Relaxed structures from a DFT study of Al on Si's site at the perfect 60° dislocation in Si (Fd-3m)

They can include metastable forms and reference structures, such as a clean host or a free molecule. Learned potentials proposed many of the starting structures, and made any amorphous part.

The defect in the dipole's cell (AlSi575, charge +1), relaxed in r2SCAN:
576
Lattice="18.2425 -18.9558 -1.0481 21.6862 18.9558 0.6063 0 0 15.3992" pbc="T T T"
Si 23.821 -0.405 -0.182
Si 25.963 0.439 -0.19
Si 17.625 -2.761 -0.067
Si 19.818 -16.202 0.007
Si 22.102 -15.405 0.02
Si 20.051 -6.721 0.047
Si 22.264 -5.925 0.046
Si 15.472 -3.596 0.001
Si 22.107 -3.557 -0.037
Si 24.319 -2.742 -0.018
Si 15.48 -15.429 0.059
Si 15.636 -13.08 0.132
Si 22.27 -13.037 0.07
Si 17.841 -12.25 0.085
Si 24.542 -12.276 0.11
Si 17.891 -9.89 0.104
Si 24.59 -9.885 0.107
Si 20.102 -9.086 0.079
Si 13.498 -6.834 0.142
Si 26.856 -6.667 0.121
Si 15.641 -5.95 0.081
Al 29.119 -3.276 0.13
Si 11.298 -3.174 0.138
Si 13.538 -9.152 0.171
Si 26.84 -9.083 0.166
Si 29.102 -5.797 0.187
Si 11.338 -9.884 0.341
Si 10.893 -0.926 0.327
Si 31.597 -2.605 0.366
Si 32.271 -0.32 0.447
Si 9.128 -6.139 0.478
Si 38.796 -0.425 0.51
Si 34.522 0.41 0.514
Si 6.913 -6.783 0.604
Si 9.145 -3.854 0.59
Si 34.951 2.738 0.724
Si 4.995 -2.742 0.755
Si 30.787 3.836 0.888
Si 33.02 6.767 0.875
Si 5.436 -0.407 0.967
Si 7.71 0.315 1.036
Si 1.143 0.41 0.97
Si 30.805 6.12 1.002
Si 8.399 2.623 1.132
Si 28.596 9.868 1.139
Si 29.038 0.891 1.155
Si 28.637 3.142 1.341
Si 10.841 3.293 1.341
Si 10.84 5.745 1.295
Si 26.437 6.816 1.338
Si 13.084 9.057 1.314
Si 26.396 9.135 1.309
Si 24.302 13.07 1.348
Si 17.673 5.912 1.435
Si 24.291 5.937 1.401
Si 13.094 6.634 1.36
Si 19.886 6.709 1.434
Si 19.833 9.074 1.402
Si 15.34 9.862 1.374
Si 22.044 9.879 1.377
Si 22.095 12.24 1.395
Si 15.386 12.258 1.372
Si 17.661 13.02 1.411
Si 24.464 15.422 1.42
Si 15.622 2.725 1.496
Si 22.308 2.745 1.548
Si 17.832 3.546 1.517
Si 24.461 3.585 1.481
Si 17.836 15.39 1.462
Si 20.12 16.187 1.473
Si 13.975 -0.453 1.671
Si 20.537 -0.413 1.726
Si 16.115 0.389 1.661
Si 22.717 0.402 1.734
Si 27.163 -0.296 1.778
Si 18.752 -15.401 1.942
Si 18.752 -3.567 1.875
Si 14.374 -2.804 1.919
Si 20.939 -2.761 1.865
Si 16.516 -16.239 1.966
Si 18.927 -13.04 2.001
Si 21.166 -12.239 1.995
Si 21.22 -9.87 2.004
Si 16.795 -9.099 2.033
Si 23.458 -9.08 2.02
Si 16.738 -6.744 2.008
Si 23.427 -6.698 1.982
Si 18.924 -5.929 1.963
Si 25.661 -5.88 2.014
Si 12.361 -3.906 2.044
Si 25.535 -3.49 1.957
Si 27.75 -2.593 2.029
Si 14.571 -12.264 2.063
Si 14.61 -9.927 2.093
Si 27.974 -9.923 2.109
Si 30.226 -6.644 2.128
Si 12.435 -6.188 2.118
Si 32.513 -5.878 2.242
Si 10.235 -9.162 2.302
Si 32.671 -3.487 2.281
Si 31.173 0.7 2.256
Si 10.229 -6.863 2.365
Si 35.004 -2.768 2.359
Si 35.507 -0.432 2.438
Si 8.128 -2.946 2.547
Si 37.771 0.377 2.454
Si 5.865 -5.961 2.55
Si 5.943 -3.635 2.651
Si 33.947 3.612 2.663
Si 10.847 -0.893 2.772
Si 31.743 2.926 2.757
Si 34.051 5.941 2.774
Si 2.191 -0.396 2.897
Si 4.477 0.407 2.934
Si 8.569 -0.664 2.957
Si 4.952 2.744 2.994
Si 29.713 6.827 2.975
Si 29.696 9.129 3.037
Si 7.298 3.467 3.059
Si 7.419 5.857 3.092
Si 27.548 6.043 3.246
Si 9.708 6.6 3.197
Si 11.969 9.891 3.231
Si 25.307 9.935 3.226
Si 12.148 2.626 3.321
Si 14.284 5.875 3.306
Si 16.518 6.691 3.347
Si 23.188 6.729 3.323
Si 16.478 9.072 3.309
Si 23.133 9.085 3.297
Si 18.717 9.859 3.326
Si 18.771 12.229 3.335
Si 25.345 12.262 3.26
Si 21.012 13.03 3.33
Si 25.548 2.805 3.433
Si 14.396 3.494 3.384
Si 27.646 3.718 3.369
Si 21.003 5.916 3.367
Si 21.195 15.392 3.39
Si 23.437 16.221 3.371
Si 12.691 0.309 3.5
Si 18.991 2.747 3.465
Si 21.177 3.557 3.452
Si 17.219 -0.422 3.628
Si 19.385 0.399 3.623
Si 23.92 -0.392 3.684
Si 26.081 0.504 3.69
Si 15.483 -3.601 3.846
Si 22.095 -3.553 3.819
Si 17.632 -2.766 3.79
Si 24.307 -2.744 3.838
Si 19.819 -16.197 3.859
Si 15.457 -15.436 3.896
Si 22.101 -15.394 3.869
Si 22.271 -13.028 3.919
Si 17.836 -12.255 3.933
Si 20.1 -9.087 3.927
Si 20.051 -6.72 3.893
Si 15.641 -5.956 3.936
Si 22.264 -5.922 3.893
Si 11.22 -2.993 3.851
Si 15.626 -13.081 3.971
Si 24.544 -12.265 3.957
Si 17.888 -9.892 3.952
Si 24.594 -9.872 3.954
Si 13.542 -9.184 4.05
Si 26.85 -9.073 4.013
Si 13.511 -6.873 4.046
Si 26.84 -6.648 3.965
Si 29.091 -5.761 4.02
Si 29.059 -3.306 3.981
Si 11.335 -9.907 4.197
Si 31.502 -2.649 4.179
Si 32.057 -0.313 4.202
Si 9.138 -6.093 4.315
Si 34.4 0.403 4.322
Si 6.924 -6.756 4.446
Si 9.138 -3.796 4.414
Si 38.81 -0.43 4.367
Si 5.02 -2.744 4.622
Si 34.915 2.728 4.557
Si 33.01 6.741 4.733
Si 1.134 0.417 4.817
Si 30.796 3.78 4.761
Si 5.537 -0.419 4.857
Si 30.796 6.077 4.864
Si 7.88 0.293 4.974
Si 8.433 2.629 4.993
Si 28.599 9.892 4.983
Si 26.424 6.857 5.133
Si 26.393 9.168 5.13
Si 10.857 3.299 5.2
Si 10.846 5.748 5.15
Si 24.29 5.949 5.248
Si 13.099 6.63 5.215
Si 13.089 9.05 5.17
Si 15.342 9.86 5.227
Si 22.045 9.88 5.228
Si 22.097 12.242 5.248
Si 15.389 12.254 5.22
Si 24.308 13.066 5.209
Si 15.61 2.725 5.343
Si 28.714 2.975 5.327
Si 24.446 3.597 5.341
Si 17.67 5.909 5.286
Si 19.884 6.706 5.287
Si 19.833 9.073 5.254
Si 17.665 13.015 5.263
Si 17.852 15.381 5.319
Si 24.479 15.421 5.284
Si 20.128 16.183 5.327
Si 22.299 2.752 5.392
Si 17.827 3.54 5.368
Si 13.841 -0.5 5.494
Si 16.01 0.377 5.496
Si 20.546 -0.413 5.558
Si 22.712 0.408 5.551
Si 18.75 -3.571 5.731
Si 20.933 -2.762 5.719
Si 27.239 -0.325 5.677
Si 16.5 -16.236 5.809
Si 18.743 -15.404 5.791
Si 21.163 -12.242 5.846
Si 23.417 -6.703 5.833
Si 18.93 -5.931 5.814
Si 12.287 -3.738 5.806
Si 25.538 -3.507 5.792
Si 14.375 -2.808 5.756
Si 18.922 -13.043 5.851
Si 14.588 -12.278 5.919
Si 21.217 -9.872 5.854
Si 16.799 -9.098 5.884
Si 23.456 -9.084 5.871
Si 16.745 -6.742 5.858
Si 12.387 -6.062 5.934
Si 25.653 -5.891 5.871
Si 27.792 -2.645 5.865
Si 14.627 -9.951 5.953
Si 27.974 -9.914 5.959
Si 30.223 -6.611 5.978
Si 10.238 -9.144 6.143
Si 32.514 -5.871 6.087
Si 32.634 -3.479 6.118
Si 10.221 -6.843 6.204
Si 34.984 -2.76 6.186
Si 35.459 -0.422 6.246
Si 31.365 0.645 6.219
Si 37.746 0.381 6.283
Si 5.883 -5.956 6.406
Si 8.191 -2.946 6.421
Si 29.086 0.874 6.407
Si 5.988 -3.627 6.514
Si 33.989 3.619 6.526
Si 31.803 2.928 6.631
Si 34.068 5.945 6.629
Si 2.173 -0.392 6.729
Si 4.44 0.419 6.745
Si 4.951 2.751 6.835
Si 29.705 6.847 6.814
Si 8.771 -0.721 6.914
Si 7.298 3.483 6.899
Si 7.418 5.869 6.937
Si 29.699 9.147 6.877
Si 9.708 6.608 7.045
Si 27.575 3.889 7.134
Si 27.499 6.171 7.062
Si 23.138 9.09 7.148
Si 11.963 9.908 7.069
Si 25.325 9.912 7.087
Si 25.364 12.249 7.116
Si 12.151 2.595 7.181
Si 14.394 3.482 7.24
Si 14.282 5.865 7.161
Si 21.01 5.915 7.218
Si 16.515 6.686 7.198
Si 23.194 6.737 7.174
Si 16.477 9.067 7.16
Si 18.715 9.856 7.178
Si 18.769 12.225 7.187
Si 21.008 13.026 7.181
Si 21.192 15.387 7.242
Si 23.426 16.225 7.216
Si 18.992 2.747 7.314
Si 25.558 2.789 7.262
Si 21.18 3.554 7.305
Si 17.216 -0.418 7.443
Si 12.754 0.283 7.423
Si 23.818 -0.405 7.517
Si 19.394 0.399 7.453
Si 25.96 0.438 7.508
Si 17.618 -2.761 7.633
Si 19.819 -16.201 7.707
Si 22.104 -15.402 7.719
Si 20.048 -6.722 7.746
Si 22.261 -5.927 7.745
Si 15.467 -3.597 7.701
Si 22.101 -3.56 7.662
Si 24.313 -2.743 7.682
Si 15.47 -15.437 7.759
Si 15.631 -13.085 7.832
Si 22.273 -13.033 7.769
Si 17.838 -12.253 7.785
Si 24.547 -12.269 7.81
Si 17.889 -9.892 7.804
Si 24.594 -9.873 7.806
Si 20.1 -9.087 7.778
Si 13.498 -6.834 7.842
Si 26.842 -6.647 7.82
Si 15.64 -5.95 7.781
Si 29.089 -3.305 7.838
Si 11.299 -3.174 7.838
Si 13.537 -9.152 7.87
Si 26.851 -9.073 7.866
Si 29.097 -5.759 7.885
Si 11.337 -9.884 8.041
Si 10.893 -0.926 8.027
Si 31.536 -2.641 8.05
Si 32.223 -0.331 8.144
Si 9.129 -6.139 8.178
Si 38.794 -0.425 8.21
Si 34.498 0.39 8.214
Si 6.914 -6.783 8.304
Si 9.145 -3.854 8.29
Si 34.937 2.726 8.423
Si 4.999 -2.742 8.455
Si 30.788 3.838 8.588
Si 33.02 6.767 8.575
Si 5.439 -0.407 8.666
Si 7.712 0.315 8.736
Si 1.143 0.411 8.67
Si 30.805 6.122 8.702
Si 8.4 2.624 8.832
Si 28.596 9.868 8.838
Si 29.041 0.907 8.853
Si 28.635 3.155 9.042
Si 10.842 3.293 9.04
Si 10.84 5.746 8.995
Si 26.437 6.817 9.039
Si 13.084 9.062 9.014
Si 26.396 9.136 9.009
Si 24.304 13.069 9.047
Si 17.674 5.912 9.135
Si 24.291 5.94 9.098
Si 13.094 6.635 9.06
Si 19.886 6.708 9.134
Si 19.834 9.073 9.102
Si 15.341 9.863 9.074
Si 22.045 9.88 9.078
Si 22.097 12.24 9.096
Si 15.385 12.258 9.072
Si 17.661 13.02 9.111
Si 24.469 15.421 9.12
Si 15.622 2.722 9.196
Si 22.308 2.746 9.246
Si 17.831 3.546 9.218
Si 24.459 3.589 9.176
Si 17.83 15.39 9.162
Si 20.118 16.187 9.173
Si 13.974 -0.454 9.371
Si 20.533 -0.412 9.423
Si 16.115 0.387 9.361
Si 22.713 0.402 9.433
Si 27.176 -0.299 9.457
Si 18.75 -15.402 9.641
Si 18.746 -3.568 9.572
Si 25.54 -3.497 9.641
Si 14.373 -2.804 9.62
Si 20.931 -2.762 9.561
Si 16.513 -16.24 9.665
Si 18.927 -13.04 9.7
Si 21.166 -12.239 9.694
Si 21.22 -9.87 9.704
Si 16.794 -9.1 9.733
Si 23.458 -9.08 9.721
Si 16.736 -6.745 9.707
Si 23.421 -6.699 9.683
Si 18.922 -5.93 9.663
Si 25.656 -5.883 9.723
Si 12.36 -3.906 9.745
Si 27.787 -2.614 9.693
Si 14.57 -12.265 9.763
Si 14.609 -9.927 9.793
Si 27.973 -9.919 9.811
Si 30.223 -6.617 9.841
Si 12.435 -6.188 9.818
Si 32.515 -5.881 9.946
Si 10.235 -9.162 10.002
Si 32.633 -3.494 9.99
Si 34.985 -2.766 10.047
Si 31.164 0.702 9.968
Si 10.229 -6.863 10.065
Si 35.496 -0.434 10.137
Si 8.13 -2.946 10.248
Si 37.765 0.377 10.151
Si 5.866 -5.961 10.25
Si 5.944 -3.636 10.351
Si 33.946 3.611 10.363
Si 10.848 -0.893 10.473
Si 31.742 2.929 10.458
Si 34.05 5.94 10.473
Si 2.193 -0.396 10.595
Si 4.479 0.408 10.633
Si 8.57 -0.664 10.657
Si 4.953 2.745 10.693
Si 29.713 6.828 10.674
Si 29.695 9.129 10.737
Si 7.299 3.468 10.758
Si 7.42 5.859 10.792
Si 27.548 6.044 10.947
Si 9.709 6.601 10.897
Si 11.962 9.903 10.922
Si 25.308 9.935 10.927
Si 12.148 2.626 11.021
Si 14.285 5.872 11.003
Si 16.519 6.691 11.046
Si 23.189 6.728 11.023
Si 16.479 9.072 11.01
Si 23.134 9.084 10.997
Si 18.718 9.858 11.025
Si 18.771 12.228 11.034
Si 25.346 12.262 10.96
Si 21.012 13.029 11.029
Si 25.551 2.803 11.118
Si 14.397 3.491 11.083
Si 27.648 3.72 11.075
Si 21.004 5.916 11.067
Si 21.199 15.391 11.085
Si 23.44 16.221 11.068
Si 12.691 0.309 11.2
Si 18.992 2.747 11.164
Si 21.178 3.556 11.152
Si 17.22 -0.423 11.328
Si 19.386 0.399 11.322
Si 23.919 -0.391 11.378
Si 26.081 0.503 11.378
Si 15.483 -3.601 11.546
Si 22.094 -3.554 11.503
Si 17.633 -2.767 11.489
Si 24.305 -2.744 11.529
Si 19.819 -16.197 11.557
Si 15.456 -15.436 11.596
Si 22.101 -15.394 11.568
Si 22.271 -13.028 11.618
Si 17.836 -12.255 11.632
Si 20.1 -9.087 11.627
Si 20.05 -6.72 11.593
Si 15.64 -5.956 11.636
Si 22.264 -5.923 11.595
Si 11.22 -2.993 11.552
Si 15.626 -13.081 11.67
Si 24.544 -12.265 11.657
Si 17.888 -9.893 11.652
Si 24.593 -9.872 11.655
Si 13.541 -9.184 11.749
Si 26.849 -9.074 11.716
Si 13.511 -6.874 11.746
Si 26.839 -6.648 11.673
Si 29.089 -5.76 11.741
Si 29.053 -3.304 11.676
Si 11.335 -9.908 11.896
Si 31.497 -2.649 11.901
Si 32.054 -0.313 11.912
Si 9.138 -6.093 12.015
Si 34.398 0.402 12.026
Si 6.924 -6.756 12.146
Si 9.137 -3.796 12.115
Si 38.81 -0.43 12.062
Si 5.02 -2.744 12.321
Si 34.914 2.727 12.258
Si 33.009 6.74 12.433
Si 1.134 0.417 12.513
Si 30.794 3.779 12.463
Si 5.537 -0.42 12.556
Si 30.795 6.076 12.564
Si 7.88 0.293 12.673
Si 8.433 2.628 12.692
Si 28.599 9.892 12.683
Si 10.846 5.748 12.849
Si 26.425 6.856 12.834
Si 26.393 9.167 12.83
Si 10.857 3.299 12.899
Si 24.293 5.942 12.945
Si 13.1 6.629 12.907
Si 13.09 9.048 12.86
Si 15.342 9.86 12.925
Si 22.046 9.879 12.928
Si 22.097 12.241 12.947
Si 15.387 12.255 12.929
Si 24.308 13.065 12.908
Si 15.611 2.724 13.043
Si 28.715 2.965 13.031
Si 24.452 3.588 13.037
Si 17.67 5.908 12.986
Si 19.885 6.706 12.987
Si 19.833 9.073 12.953
Si 17.664 13.014 12.96
Si 17.85 15.381 13.006
Si 24.479 15.421 12.982
Si 20.127 16.183 13.016
Si 22.302 2.75 13.091
Si 17.828 3.54 13.068
Si 13.842 -0.5 13.194
Si 16.011 0.376 13.196
Si 20.549 -0.414 13.256
Si 22.716 0.407 13.251
Si 18.757 -3.57 13.428
Si 20.942 -2.762 13.415
Si 27.22 -0.316 13.354
Si 16.502 -16.236 13.507
Si 18.744 -15.404 13.489
Si 18.923 -13.043 13.55
Si 21.163 -12.242 13.545
Si 23.422 -6.702 13.534
Si 18.931 -5.93 13.514
Si 12.288 -3.738 13.507
Si 25.526 -3.499 13.472
Si 14.376 -2.808 13.457
Si 27.742 -2.611 13.526
Si 14.588 -12.278 13.619
Si 21.217 -9.872 13.554
Si 16.8 -9.097 13.584
Si 23.456 -9.084 13.572
Si 16.746 -6.741 13.558
Si 12.387 -6.063 13.633
Si 25.656 -5.886 13.58
Si 14.627 -9.951 13.653
Si 27.975 -9.918 13.661
Si 30.225 -6.639 13.691
Si 10.238 -9.145 13.842
Si 32.511 -5.866 13.792
Si 32.662 -3.47 13.835
Si 10.22 -6.843 13.904
Si 35 -2.763 13.875
Si 35.468 -0.422 13.945
Si 31.367 0.642 13.931
Si 37.751 0.381 13.98
Si 5.883 -5.956 14.106
Si 8.189 -2.946 14.121
Si 29.082 0.857 14.107
Si 5.987 -3.627 14.215
Si 33.989 3.62 14.227
Si 31.802 2.926 14.331
Si 34.068 5.945 14.329
Si 2.171 -0.392 14.427
Si 4.439 0.418 14.443
Si 4.95 2.749 14.534
Si 29.705 6.847 14.514
Si 8.77 -0.721 14.614
Si 7.297 3.482 14.598
Si 7.418 5.867 14.637
Si 29.699 9.146 14.577
Si 9.707 6.606 14.744
Si 27.576 3.884 14.835
Si 27.5 6.166 14.762
Si 23.139 9.086 14.847
Si 11.97 9.894 14.759
Si 25.324 9.912 14.787
Si 25.363 12.249 14.816
Si 12.151 2.595 14.88
Si 14.394 3.483 14.938
Si 14.281 5.867 14.858
Si 21.011 5.915 14.917
Si 16.515 6.687 14.897
Si 23.197 6.732 14.873
Si 16.476 9.067 14.86
Si 18.714 9.857 14.876
Si 18.768 12.226 14.886
Si 21.007 13.027 14.879
Si 21.187 15.388 14.937
Si 23.423 16.225 14.913
Si 18.995 2.746 15.014
Si 25.558 2.786 14.965
Si 21.183 3.553 15.005
Si 17.219 -0.418 15.144
Si 12.754 0.283 15.123
Si 19.398 0.398 15.153
